DFT results

crystal  symmetry  system  method  result
TaSiC2  P6_3mc, #186  fixed TiSiC2 cell  DFT (PBEsol)  average nearest-neighbor distance ⟨dNN⟩ 1.918 Å; Ta-site bond length averaged over the 4 nearest neighbours 2.033 Å
SnCdO2  -  2D slab  DFT (PBE)  average nearest-neighbor distance ⟨dNN⟩ 2.180 Å; thickness between the outermost atoms 2.439 Å; lattice parameter a 4.417 Å; b-axis lattice constant 7.639 Å; Cd-site bond length averaged over the 4 nearest neighbours 2.245 Å